- clean Si(001) 2×1 surface terminated by two atomic layers of Ge, reaction Ge2H6(g) → GeH3* + GeH3* (dissociative adsorption; the two halves go to facing atoms of two dimer rows) at whichever two nearby dimer atoms give the lowest path (bare Ge and bare Ge), in-plane supercell area 2.36 nm²: rev-vdW-DF2//r²SCAN+rVV10 (remark: r2SCAN+rVV10 missed its lab check on barriers) activation barrier (from the adsorbed state) 0.67 eV, transition-state energy (relative to the separated reactants) 0.15 eV, reverse barrier 1.27 eV, overall barrier (largest rise from any state to a later one) 0.67 eV
- α-cristobalite SiO2(101) slab terminated with Cl at an areal density of 4.9 nm⁻², etch step (*O)3SiCl + HF(g) + H2O(g) → (*O)3SiF + HCl(g) + H2O(g) (HF replacing Cl, with H2O as the proton's relay), A_cell = 1.63 nm²: rev-vdW-DF2//r²SCAN+rVV10 (remark: r2SCAN+rVV10 missed its lab check on barriers; a higher saddle may lie on the way) activation barrier (from the adsorbed state) 0.78 eV, transition-state energy (relative to the separated reactants) 0.04 eV, reverse barrier (from the adsorbed products) 1.09 eV
- hydrogen-passivated germanium (110) surface outside the reaction site, reaction Si4H10(g) → Si2H5* + Si2H5* (dissociative adsorption) at two bonded surface atoms (bare Ge and bare Ge), in-plane supercell area 1.36 nm²: rev-vdW-DF2//r²SCAN+rVV10 (remark: r2SCAN+rVV10 missed its lab check on barriers) activation barrier (from the adsorbed state) 0.87 eV, transition-state energy (relative to the separated reactants) 0.31 eV, reverse barrier 1.97 eV, overall barrier (largest rise from any state to a later one) 0.87 eV
- amorphous HfO2 with 6.7 OH/nm², reaction triazole → C2H2N3* + H* (by N-H scission; triazole = 1,2,4-triazole), in-plane cell area 1.19 nm²: ωB97M-V//r²SCAN+rVV10 (remark: r2SCAN+rVV10 missed its lab check on barriers; one patch of a glass that a learned potential made) activation barrier (from the adsorbed state) 0.51 eV, transition-state energy (relative to the separated reactants) -1.08 eV
- pristine Cu(111), reaction C4H10O3P* → C4H10O2P* + O* at a full inhibitor layer of butylphosphonic acid (bound by BuPO3H2 → PC4H10O3* + ½ H2; 5.4 per nm²), in-plane cell area 1.48 nm²: optB88-vdW//r²SCAN+rVV10 (remark: r2SCAN+rVV10 missed its lab check on layers' densities and losses; other bonds change too) activation barrier 2.34 eV
- hydrogen-terminated silicon (110) surface with one H atom on each topmost Si, reaction aniline → NHPh* + H* (by N-H scission, opening one of the surface's Si-Si bonds), in-plane cell area 1.25 nm²: HSE06-D3(BJ)//r²SCAN+rVV10 (remark: r2SCAN+rVV10 missed its lab check on barriers) activation barrier (from the adsorbed state) 1.59 eV, transition-state energy (relative to the separated reactants) 1.01 eV
- amorphous Al2O3 with 7.2 OH/nm², reaction MoOCl4 → MoOCl3* + Cl*, in-plane cell area 1.11 nm²: r²SCAN+rVV10 (remark: this method missed its lab check on barriers; includes a surface proton's move; one patch of a glass that a learned potential made; the saddle may be that of another motion; the slab has a lower form) activation barrier (from the adsorbed state) 1.32 eV
- Ru(0001), with a quarter layer of O in hcp hollows (2×2), etch step *Ru + *OH + HBr(g) → *Ru-Br + H2O(g) (HBr turning OH into H2O; once the site has reacted with 1 HBr), 1.01 nm² cell: rev-vdW-DF2//r²SCAN+rVV10 (remark: not checked against measurements; a barrierless path may exist; a higher saddle may lie on the way; a lower path may exist; the reference surface relaxed to a lower form; the saddle covers only a later part of the step; the saddle may be that of another motion) activation barrier (from the start of the path) 0.01 eV, transition-state energy (relative to the separated reactants) -1.30 eV
- NH2- and H-covered GaN(10-10), each outermost Ga bearing one NH2 and each outermost N one H, reaction N-H* + HfCl4 → N-HfCl3* + HCl (first ligand exchange), in-plane supercell area 0.99 nm²: r²SCAN+rVV10 (remark: this method missed its lab check on barriers; a higher saddle may lie on the way) activation barrier (from the adsorbed state) 0.94 eV, transition-state energy (relative to the separated reactants) -1.52 eV, reverse barrier (from the adsorbed products) 0.47 eV, overall barrier (largest rise from any state to a later one, desorption included) 2.19 eV
- monoclinic ZrO2(-111), hydroxylated (4.5 bridging OH per nm²), reaction BuPO3H2 → O2P(OH)Bu* + H* (by O-H scission; BuPO3H2 = butylphosphonic acid), in-plane cell area 1.33 nm²: HSE06-D3(BJ)//r²SCAN+rVV10 (remark: r2SCAN+rVV10 missed its lab check on barriers; a lower path may exist; includes a rearrangement of the surface) activation barrier (from the adsorbed state) 0.00 eV
- H-covered 4H-SiC(000-1) with bilayer steps, apart from the reacting sites, reaction SiH3* + H* → SiH2* + H2(g) (elimination from an adsorbed fragment; the group's H leaves with the other site's H) at an atom of a step's edge and the lower terrace's nearest (Si-SiH3 and C-H), in-plane supercell area 2.62 nm²: ωB97M-V//r²SCAN+rVV10 (remark: not checked against measurements) activation barrier 3.35 eV, reverse barrier (from the adsorbed products) 2.53 eV
- uncovered Cu2O (111) crystal face, etch step HCl(g) → Cl (on 1 Cu) + H (on 1 O) (HCl splitting its H-Cl bond, starting over Cu and O), A_cell = 1.24 nm²: r²SCAN+rVV10 (remark: not checked against measurements; no saddle was found; the surface is metastable, as it has a lower form) activation barrier (from the start of the path) 0.00 eV
- pristine Mo(110), reaction Hacac → C5H7O2* + H* (by C-H scission; Hacac = acetylacetone (enol)), in-plane cell area 1.12 nm²: optB88-vdW//r²SCAN+rVV10 (remark: r2SCAN+rVV10 missed its lab check on barriers) activation barrier (from the adsorbed state) 0.23 eV, transition-state energy (relative to the separated reactants) -2.20 eV
- β-Si3N4(0001) bearing 6.0 NH2 groups and 6.0 NH groups per nm², reaction N-SiH2Cl* + H → N-SiHCl* + H2 (hydrogen abstraction by a radical; following N-H* + SiH2Cl2 → N-SiH2Cl* + HCl; the grafted Si is bonded to one NH of the surface), in-plane supercell area 1.50 nm²: HSE06-D3(BJ)//r²SCAN+rVV10 (remark: not checked against measurements) activation barrier (from the adsorbed state) 0.05 eV, transition-state energy (relative to the separated reactants) 0.04 eV, reverse barrier (from the adsorbed products) 0.65 eV, overall barrier (largest rise from any state to a later one, desorption included) 0.07 eV
- pristine W(110), reaction nPrCOOH → C4H7O2* + H* (by C-H scission; nPrCOOH = butanoic acid), in-plane cell area 1.13 nm²: r²SCAN+rVV10 (remark: this method missed its lab check on barriers; the adsorbed molecule has a nearly broken bond) activation barrier (from the adsorbed state) 0.59 eV
- bare rutile TiO2(110), etch step F2(g) → F (on 1 O) + F (on 1 Ti) (F2 breaking its F-F bond), 1.15 nm² cell: rev-vdW-DF2//r²SCAN+rVV10 (remark: not checked against measurements; a barrierless path may exist; sensitive to the slab's thickness) activation barrier (from the adsorbed state) 0.01 eV, transition-state energy (relative to the separated reactants) -0.20 eV, reverse barrier 2.29 eV, overall barrier (largest rise from any state to a later one) 0.01 eV
- amorphous Si2N2O surface model with NH2, OH and NH groups at respective areal densities of 1.7, 3.4 and 3.4 nm⁻², reaction C3H9OSi* + H* → C3H10OSi at a full inhibitor layer of (dimethylamino)trimethylsilane (bound by SiMe3(NMe2) + H* → SiC3H9* + C2H7N; 2.5 per nm²), in-plane cell area 1.18 nm²: rev-vdW-DF2//r²SCAN+rVV10 (remark: r2SCAN+rVV10 missed its lab check on layers' densities and losses; from a constrained structure, not a true saddle; its edge-sharing tetrahedra may be unusually reactive; one patch of a glass that a learned potential made; the slab has a lower form) activation barrier 3.35 eV
- hydroxylated wurtzite ZnO(0001) (5.6 bridging OH/nm²), reaction aniline → NHPh* + H* (by N-H scission), in-plane cell area 1.08 nm²: ωB97M-V//r²SCAN+rVV10 (remark: r2SCAN+rVV10 missed its lab check on barriers; includes a rearrangement of the surface; the polar slab has an unscreened field) activation barrier (from the adsorbed state) 0.53 eV
- AlN(0001) fully covered by NH2 and NH3 in a 3:1 ratio, one per top Al site, reaction RuCpEt(CO)2 → Ru(C5H5)Et(CO)* + CO (RuCpEt(CO)2 = dicarbonyl(cyclopentadienyl)(ethyl)ruthenium), in-plane cell area 1.00 nm²: optB88-vdW//r²SCAN+rVV10 (remark: r2SCAN+rVV10 missed its lab check on barriers; a lower path may exist; the polar slab has an unscreened field) activation barrier (from the adsorbed state) 2.09 eV, transition-state energy (relative to the separated reactants) 1.35 eV
- BPSG oxide with atomic ratios B/Si = 3/14 and P/Si = 2/14 (simulation cell Si28B6P4O75), reaction P-O + H2O → P-OH + H-O of one molecule with one P-O bond, at a representative 1.56 Å P–O bond, attacked P coordinated by 4 O, leaving O by 1 P and 1 Si, P–O–Si angle 147°: rev-vdW-DF2 on r²SCAN+rVV10 geometries (remark: barely checked against measurements; the glass is a bond-switching model; other bonds change too; probably about 0.2 eV too low, to judge by coupled cluster on molecules; the highest of 2 saddles; the H passes by way of another atom; includes the molecule's move from another atom, where it may react more easily; a higher saddle may lie on the way) activation barrier (from the molecule's lowest state beside the bond) 1.70 eV
- disordered RuO2 layer on Ru(0001), with 3.8 OH per nm² (a model of ruthenium's native oxide), reaction H2 → H* + H*, in-plane cell area 1.57 nm²: optB88-vdW//r²SCAN+rVV10 (remark: r2SCAN+rVV10 missed its lab check on barriers; its electronic state is in doubt; one patch of a glass that a learned potential made) activation barrier (from the adsorbed state) 0.07 eV, transition-state energy (relative to the separated reactants) -0.09 eV
- amorphous MoO3 with 4.1 OH per nm² (a model of molybdenum's native oxide), reaction HfCp2Me2 → Hf(C5H5)2Me* + Me* (HfCp2Me2 = bis(cyclopentadienyl)dimethylhafnium), 1.46 nm² cell: HSE06-D3(BJ)//r²SCAN+rVV10 (remark: r2SCAN+rVV10 missed its lab check on barriers; from a constrained structure, not a true saddle; one patch of a glass that a learned potential made) activation barrier (from the adsorbed state) 0.89 eV, transition-state energy (relative to the separated reactants) -0.06 eV
- pristine Pt(111), reaction Hf(MeCp)2Me2 → Hf(MeCp)Me2* + MeCp* (Hf(MeCp)2Me2 = dimethylbis(methylcyclopentadienyl)hafnium), in-plane cell area 1.07 nm²: RPBE//r²SCAN+rVV10 (remark: r2SCAN+rVV10 missed its lab check on barriers; a higher saddle may lie on the way; a lower, reacted state exists; crowded by its periodic images; its electronic state is in doubt; the saddle may be that of another motion) activation barrier (from the adsorbed state) 0.47 eV
- hydrogenated amorphous silicon, with 10% H (modelled as H12Si108), reaction Si-Si + H2 → Si-H + H-Si of one molecule with one Si-Si bond, at one 2.34 Å bond picked for a low transition state, with the attacked Si bonded to 4 Si, and the leaving Si to 4 Si at angles of 93°, 104° and 139° to the bond: rev-vdW-DF2 on r²SCAN+rVV10 geometries (remark: barely checked against measurements; a learned potential made the glass; other bonds change too; probably about 0.2 eV too low, to judge by coupled cluster on molecules; the highest of 3 saddles) activation barrier (from the molecule's lowest state beside the bond) 0.70 eV
- native cobalt oxide, modelled as wurtzite CoO(0001) with 5.7 bridging OH/nm², reaction OH* + aniline → NHPh* + H2O, in-plane cell area 1.40 nm²: r²SCAN+rVV10 (remark: this method missed its lab check on barriers; includes a rearrangement of the surface) activation barrier (from the adsorbed state) 0.69 eV
- H-covered Si(001)-2×1, with one P atom just under the site, reaction Si2H6(g) + H* → SiH3* + SiH4(g) (exchange with a surface group; the molecule's Si atom gives one of its own H atoms to the leaving group, and takes the surface's) at a surface Si atom, 2.36 nm² cell: r²SCAN+rVV10 (remark: not checked against measurements) activation barrier (from the adsorbed state) 1.90 eV, transition-state energy (relative to the separated reactants) 1.57 eV, reverse barrier (from the adsorbed products) 2.00 eV, overall barrier (largest rise from any state to a later one, desorption included) 1.90 eV
- otherwise H-covered diamond(001)-2×1, reaction C2H4(g) → C2H4* (addition to dangling bonds; one C atom bonds to the bare site) at a bare C atom, with an H-terminated C neighbour, 1.01 nm² supercell: ωB97M-V//r²SCAN+rVV10 (remark: r2SCAN+rVV10 missed its lab check on barriers) activation barrier (from the adsorbed state) 0.19 eV, transition-state energy (relative to the separated reactants) -0.02 eV, reverse barrier 1.17 eV, overall barrier (largest rise from any state to a later one) 0.19 eV
- bare TiN(100), reaction C2H5O* + H2O → EtOH + OH* at a full inhibitor layer of ethanol (bound by EtOH → C2H5O* + ½ H2; 6.7 per nm²), 1.78 nm² cell: rev-vdW-DF2//r²SCAN+rVV10 (remark: r2SCAN+rVV10 missed its lab check on layers' densities and losses; the reference surface relaxed to a lower form) activation barrier (from the adsorbed state) 0.18 eV, transition-state energy (relative to the separated reactants) -0.73 eV, reaction energy (from the separated reactants to the adsorbed products) -0.73 eV, reaction energy (from the separated reactants to the separated products) 0.45 eV, desorption energy of the gaseous product 1.18 eV
- bare C54-TiSi2(001) slab, reaction Hf(NEtMe)4 → Hf(NEtMe)3* + NEtMe* (with further changes of bonds; Hf(NEtMe)4 = tetrakis(ethylmethylamido)hafnium), in-plane cell area 1.57 nm²: optB88-vdW//r²SCAN+rVV10 (remark: r2SCAN+rVV10 missed its lab check on barriers; includes a rearrangement of the surface; its electronic state is in doubt; other bonds change too; the saddle may be that of another motion; the slab has a lower form) activation barrier (from the adsorbed state) 0.55 eV